DFT results

α-cristobalite SiO$_{2}$(101) with a single-silanol density of 4.9 nm⁻², band of the Mo-O stretch of O bonded to Mo and Si (mixed with the Si-O stretch of O bonded to Mo and Si; one mode per cell) at the reacting site before the step O-MoCl4* + N2H4 → O-MoCl3(NHNH2)* + HCl (earlier: MoCl5 binds at O-H and loses Cl as HCl), 1.6 nm² supercell
functional: DFT (PBEsol)
remark: not checked against measurements
IR band intensity per simulation cell (electric field along the surface normal): 370 km/mol

surface reaction CH$_{3}$NC(CH$_{3}$)NCH$_{2}$(a) → CH$_{3}$NC(CH$_{3}$)N(a) + CH$_{2}$(a) on (Sc,Si)-terminated ScSi(010) in the c < a < b axis convention
functional: rev-vdW-DF2
remark: not checked against measurements
ΔE$_{r}$ (each adsorbed species calculated separately): -0.04 eV

carbon at the coincidence-lattice interface between Ru(0001) and the O-terminated (0001) face of α-quartz SiO$_{2}$, 0.82 nm² of interface per solute atom, surface cell ratio 13:4, relative rotation 13.9°, residual SiO$_{2}$ strain -0.9% / -0.9%
functional: DFT (PBEsol)
remark: not checked against measurements; an idealized interface, with no sites tried inside the SiO2
solute trapping energy at the most stable trap site relative to an interstitial site in bulk Ru, negative if trapped: -1.38 eV

ordered ZnSe$_{0.25}$S$_{0.75}$ [P$\bar{4}$3m], silicon substituting for zinc, atomically ordered alloy
functional: r2SCAN with HSE06 band edges
remark: such peaks were too low in GaN
luminescence peak if a centre of charge 0 captures a hole radiatively: 1.22 eV

adatom of Zr on free-standing monolayer ZrNCl (β)
functional: HSE06 hybrid DFT
remark: a further charge may be stable
favored charge state with the Fermi energy at the gap centre: 2 e
upper end of the range of stable charges: 2 e
stable charge state, min.: 0.00 e

aqueous-phase silicon–nitrogen bond scission by two HF in silicon nitride modeled as the Si(NHSiH$_{3}$)F$_{2}$-NHSiH$_{3}$ cluster, 3 additional explicit water molecules, 1 M preassociated etchant, alternative associative pathway, not the lowest path found
functional: PBE0-D3(BJ)/SMD//B3LYP-D4
remark: this method missed its lab check; rough, as a constrained structure stands in for a saddle; ωB97M-V's Si-N barriers are far below those from measured etch rates
largest free energy barrier at 25 °C measured from the reactants or any preceding minimum: 45.7 kJ mol⁻¹

amorphous Ga-Zn oxide (Ga:Zn = 1:1), O atom (neighbours Ga at 1.84 Å (which has 3 O), Ga at 1.87 Å (4 O), Zn at 2.09 Å (4 O); 2.07 Å from the defect) at an O vacancy holding one H (charge +1; as H on metal; the missing O was bonded to 2 Ga and 1 Zn; nearest metals Ga at 1.5 Å, Ga at 2.1 Å, Zn at 2.3 Å, Ga at 3.3 Å and Ga at 3.4 Å)
functional: HSE06 on r2SCAN geometries
remark: such values missed their lab check; a learned potential made the glass
¹⁷O quadrupole coupling constant (C_Q): 6.38 MHz
η (EFG): 0.14

zinc-blende InP [F-43m], P on In's site next to P on In's site, charge -1, spin 1/2, about C1 symmetry, nucleus: P with 3 P at 2.22 to 2.26 Å, part of the defect, 4.81 Å from the atom with the most spin
functional: HSE06 hybrid DFT
remark: this charge is never the stable one; rough, as it's sensitive to the k-mesh; the isotropic part lacks core polarization
weakest principal phosphorus-31 hyperfine coupling: -2.72 MHz
median-magnitude eigenvalue of A(³¹P): -9.68 MHz
³¹P principal hyperfine coupling constant (largest in magnitude): -11.3 MHz

gas-phase reaction Hf(MeCp)2(CH3)2 + Si(OH)(NH2)3 → Hf(OSi(NH2)3)(MeCp)2(CH3) + CH4, second reactant: a molecular model of a silanol on nitride; surface modeled: silicon nitride
functional: ωB97X-D3(BJ)
reaction entropy change ΔS at 298 K and a pressure of 1 bar: -48.1 J/(mol K)
ΔZPVE from reactants to products: 0.8 kJ mol⁻¹

a-Ga$_{2}$O$_{3}$, Ga atom (bonded to 4 O; 3.37 Å from the defect) at an O vacancy holding one H (charge -1; as H on metal; the missing O was bonded to 3 Ga; nearest metals Ga at 1.6 Å, Ga at 1.9 Å, Ga at 2.1 Å, Ga at 3.2 Å and Ga at 3.4 Å)
functional: LAK on r2SCAN geometries
remark: such values missed their lab check; a learned potential made the glass; metals trap two of the electrons; the sign means little, as η is near 1
⁷¹Ga quadrupolar coupling constant C_Q: -11.8 MHz

Si, pair made of a sulfur substitutional and a gallium substitutional, charge 0, spin 1/2, about C3v symmetry, nucleus: S with 3 Si at 2.39 to 2.40 Å and 1 Ga at 2.59 Å, part of the defect, 2.39 Å from the atom with the most spin
functional: HSE06 hybrid DFT
remark: probably depends on the cell's size; the isotropic part lacks core polarization
³³S A-tensor eigenvalue with the smallest absolute value: 238 MHz
³³S HFC tensor principal component (intermediate in magnitude): 238 MHz
³³S HFC tensor principal component (largest in magnitude): 246 MHz

antipolar Pbca ZrO$_{2}$ co-doped with 6.25% Sc on the cation sublattice and 3.12% Cl on the anion sublattice, zero stress, one Zr$_{30}$Sc$_{2}$O$_{62}$Cl$_{2}$ special quasirandom structure (SQS)
functional: r2SCAN meta-GGA
remark: not checked against measurements
shortest cell edge in the pseudocubic setting: 5.070 angstrom
intermediate edge length of the pseudocubic cell: 5.124 angstrom
largest of the three pseudocubic cell lengths: 5.296 angstrom

atomic F on the Ni-terminated δ-Ni2Si(100) surface, axis convention b < a < c, θ(F) = 1.9 nm⁻², most favourable site
functional: rev-vdW-DF2
lowest of the three vibrational frequencies of F (host atoms fixed): 39 1/cm
vibrational wavenumber of F in the frozen host (intermediate mode of three): 102 1/cm
wavenumber ν̃ of the highest of three localised fluorine vibrations in a static lattice: 555 1/cm

bare Cu(100), ordered monolayer of the thiol C6HF5S (R-SH → RS* + ½ H2, R = pentafluorophenyl)
functional: rev-vdW-DF2
remark: this kind of calculation missed its lab check; without the metal adatoms that real thiolates bind
grafting density σ with minimum energy per molecule (σ = 2.63, 3.16 or 3.94): 3.94 molecules/nm²

solid Fe(C6H6O)(CO)3 (C6H6O has SMILES C=c1ccoc1=C), molecular crystal, space group P2/c, 4 formula units per primitive cell
functional: rev-vdW-DF2
density: 1.683 g/cm^3
unit-cell length along the unique axis: 6.489 angstrom
Γ-point frequency of the lowest optical branch: 19 1/cm

gas-phase oxidative addition Ru(cod)(CO)2 + CH3CH2I → Ru(C2H5)(cod)I(CO)2, cod: 1,5-cyclooctadiene
functional: ωB97X-D3(BJ)
q$_{Hirshfeld}$(Ru) in the first reactant: 0.24 e
bond distance d(C–I) (reactant 2, reacting bond): 2.13 angstrom
C–I Mayer bond order in the second reactant (reacting bond): 1.03
second reactant's Hirshfeld charge on the reaction-site carbon atom: -0.08 e

the reaction Co(EtCp)2* → Co(cyclo[C(CHCH3)CHCHCHCH])(EtCp)* + H* on Si-terminated CoSi2(111) precovered with 4.0 CH3 per nm², 1.49 nm² cell
functional: harmonic transition-state theory on RPBE//rev-vdW-DF2
remark: includes a transfer of charge that depends on the cell, and is probably overstated; may be too fast, as any rise to the separated fragments isn't counted; the reactant is unbound in this method, so this means little
log10 of the forward rate constant in s⁻¹ at 200 °C: 2.2
log10 of the forward rate constant in s⁻¹ at 300 °C: 4.1
log10 of the forward rate constant in s⁻¹ at 400 °C: 5.4

non-crystalline In-Zn oxide of metal composition In:Zn = 1:5, O atom (bonded to 4 Zn; 3.78 Å from the defect) at an O vacancy (charge 0; the missing O was bonded to 1 In and 3 Zn; nearest metals Zn at 1.6 Å, Zn at 2.1 Å, Zn at 2.3 Å, In at 2.6 Å and Zn at 3.3 Å)
functional: r2SCAN meta-GGA
remark: not checked against measurements; a learned potential made the glass; with the core hole its sign may differ
initial-state O 1s core-level binding energy shift relative to the O average in the defect-free film: 0.20 eV
ΔE$_{B}$(O 1s, initial state) with respect to the same site in the defect-free cell: -0.04 eV

Hf$_{0.5}$Zr$_{0.5}$O$_{2}$ (Pca2₁), uniform cation-plane-crossing switching path through Pbcm (oxygen crosses), (101) film, ε$_{biax}$ = 0%, one quasirandom Hf$_{16}$Zr$_{16}$O$_{64}$ cell
functional: DFT-LDA
remark: the same calculation in r2SCAN+rVV10 missed its lab check; real films switch at far lower fields
forward-switching intrinsic E$_{c}$, from the steepest gradient of the energy–polarization path: 16.8 MV/cm
ideal coercive field from the steepest point of the switching energy profile, backward: 16.8 MV/cm

VN [P$\bar{6}$m2], chlorine hopping between interstitial positions, parallel to [001], the direction of highest diffusivity, at equilibrium Cl replaces one N and pushes it off its site
functional: RPBE + harmonic transition-state theory on rescaled r2SCAN geometries and vibrations
remark: not checked against measurements; the lowest interstitial has a host atom off its site, which may take a high barrier to reach; in the undisturbed crystal it would dissolve less, bind to vacancies much more strongly and perhaps move faster; the small cell strains the interstitial, raising its energy; the small cell strains the saddle, raising its energy; one saddle of the network is mostly a move of host atoms, with an assumed prefactor; a lower path may have been missed; most of the impurity would be trapped at vacancies, so a measured diffusivity would be lower
log10 diffusivity (m²/s, T = 100 °C): -69.9
log10 diffusivity (m²/s, T = 400 °C): -42.1
log10 diffusivity (m²/s, T = 800 °C): -28.9
Arrhenius activation energy E$_{a}$ of diffusion at 400 °C: 4.66 eV
common logarithm of the diffusion frequency factor D₀ in m²/s at 400 °C: -7.1

WOCl$_{4}$* → WOCl$_{3}$* + Cl* on O-precovered, Si-terminated tetragonal WSi$_{2}$(112) (12.1 O/nm²), 1.24 nm² surface supercell
functional: rev-vdW-DF2
remark: this method puts whole depositions too far uphill; the surface itself rearranges; it may split as it lands; the layer rearranges into a higher form than its reference, and a lower one may exist; an adsorbed state may be short-lived; may include a further rebuilding of the surface
ΔE$_{r}$ (each adsorbed species calculated separately): 0.63 eV

pristine ZrN(100), ordered monolayer of the amine C12H27N (R-NH2 → RNH2*, R = dodecyl), 1-molecule cell, 3.18 molecules/nm²
functional: rev-vdW-DF2
remark: this kind of calculation missed its lab check; such tilts were far too large
angle between the chain axis and the surface normal: 58 degrees

regular Si-Si bond with added OH near the interface of nitrided SiO2 on Si(001), Si side of interface 1, d = 1.2 Å
functional: HISS
remark: one site in one model; one charge is only metastable; a lower structure may be missing; the same calculation in HSE06 missed its lab check
trap energy E$_{T}$ − E$_{V}$ for the +1/-1 transition, referenced to the Si valence band: 1.42 eV

hydroxylated α-Al$_{2}$O$_{3}$(0001) surface with 15.3 bridging OH groups per nm², band of the antisymmetric Al-O stretch of O bonded to two Al and Hf (mixed with the skeletal bend at Al bonded to six O; antisymmetric Al-O stretch of OH bonded to two Al; one mode per cell) at the reacting site after the step O-H* + Hf(OMe)4 → O-Hf(OMe)3* + MeOH, 1.4 nm² supercell
functional: rev-vdW-DF2
remark: such values missed their lab check in r2SCAN+rVV10; the product may have lower forms; less sure, as it couples to atoms that were held
harmonic frequency: 619 1/cm